Crystal & System & Functional & Remark & Result \\
\hline
(001)-oriented monoclinic HfO$_2$ after surface hydroxylation (7.6 × 10¹⁴ OH/cm² in bridging sites) & Hf atom (in C6H18HfN3; bonded to 3 N, and to 3 O of the surface) of the adsorbed product of the step O-H* + Hf(NMe2)4 → O-Hf(NMe2)3* + HNMe2, coverage 0.95 per nm² & r2SCAN+rVV10 & the product may have lower forms & Hf-N bond length (min) 2.06 Å; longest Hf–N bond length 2.18 Å; shortest adsorbate–surface Hf–O distance 2.16 Å; d$_{max}$(Hf–O_surf) 2.22 Å; perpendicular height above the outermost heavy atom of the adsorbate-free substrate 1.2 Å \\
amorphous SiO$_2$ with 4.1 OH groups/nm² & Hf atom (bonded to 4 N, and to O of the surface) of intact adsorbed Hf(NEtMe)4, coverage 0.69 per nm² & r2SCAN+rVV10 & one small patch, and a learned potential made the glass; the surface is metastable, as it has a lower form; at best metastable, as a reacted form is lower & Hf-N bond length (min) 2.03 Å; longest Hf–N bond length 2.29 Å; hafnium–oxygen bond distance to the surface 2.25 Å; perpendicular height above the outermost heavy atom of the adsorbate-free substrate 1.1 Å \\